Simulation summary

rev-vdW-DF2//r2SCAN+rVV10 run on Mo(110) with 0.9 Cl/nm² on the terrace, etch step *MoO2 + *Cl → MoO2Cl(g) (the Mo is an adatom, and takes Cl from the terrace), 1.12 nm^2 surface supercell (remark: not checked against measurements) finished: E_rxn to the adsorbed product state = 0.75 eV, energy of reaction forming the adsorbed product, lowest-energy structure found = 0.54 eV
r2SCAN+rVV10 run on amorphous SiO2 with 4.1 OH/nm², reaction O-H* + O-Hf(NEt2)3* → (O)2Hf(NEt2)2* + HNEt2 (later ligand exchange; following O-H* + Hf(NEt2)4 → O-Hf(NEt2)3* + HNEt2; the grafted Hf is bonded to one O of the surface), periodic surface cell, 1.45 nm² (remark: not checked against measurements; one patch of a glass that a learned potential made) finished: reaction energy to separated products at the most favorable site found = -0.20 eV
RPBE//rev-vdW-DF2 run on decomposition of surface-bound CO2 to surface-bound CO and oxygen adatom on Ru(10-11) (remark: not checked against measurements) finished: reaction energy at infinite separation of the adsorbed species = -1.40 eV